{"formula": "ZrSi3O8", "sg": "C2", "xc": "PBEsol", "remark": "doubtful", "direction-averaged hole mass m_h (harmonic mean) [m_0]": 3.704}
{"formula": "BiGe2SbSe5", "sg": "No. 156", "xc": "rev-vdW-DF2", "remark": "doubtful: the gap is so narrow that the bands may be inverted", "direction-averaged hole mass m_h (harmonic mean) [m_0]": 0.135}
{"formula": "LaTaO4", "sg": "No. 13", "xc": "r2SCAN", "direction-averaged hole mass m_h (harmonic mean) [m_0]": 1.889}
{"formula": "Cd5HgSTe5", "sg": "No. 8", "xc": "PBEsol", "remark": "doubtful: the gap is so narrow that the bands may be inverted", "direction-averaged hole mass m_h (harmonic mean) [m_0]": 0.096}
{"formula": "PtSn3S5Se3", "sg": "No. 6", "xc": "optB88-vdW", "direction-averaged hole mass m_h (harmonic mean) [m_0]": 0.549}
{"formula": "SbSBr", "sg": "Pnma", "xc": "r2SCAN+D3(BJ)", "direction-averaged hole mass m_h (harmonic mean) [m_0]": 0.747}
{"formula": "SiS2", "sg": "No. 180", "xc": "LDA", "direction-averaged hole mass m_h (harmonic mean) [m_0]": 0.894}
{"formula": "InAl3As4", "sg": "No. 160", "xc": "optB88-vdW", "direction-averaged hole mass m_h (harmonic mean) [m_0]": 0.182}